Experiment gives unstrained NbC0.5 (alloy, orthorhombic) a band gap of 0 eV (a metal, no gap). When Nb2C (P-3m1) (+1.5% biaxial strain in the (10-10) plane) is calculated with HSE06, the calculated band gap is 0.00 eV.
We ran SOGGA on PdNi5 (C2/m) (spins ferromagnetic) and found that its calculated band gap is 0.00 eV.